| crystal | space group | functional | remark | result |
|---|---|---|---|---|
| ordered K0.5Na0.5ZnP | P-3m1 | MS2 | doubtful: it includes the strain energy of another functional's geometry | formation energy -0.4 eV atom⁻¹ |
| NaCuSe | P-6m2 | HSE06 | - | theoretical smallest direct gap 1.064 eV |